- Cu2InGaSe2S2 [Fmm2]: r2SCAN lowest optical phonon at the zone centre (negative if imaginary) 62.13 cm⁻¹
- V6AlSn [Amm2]: PET-OMat-S (machine-learned potential) lowest optical phonon at the zone centre (negative if imaginary) 74.57 cm⁻¹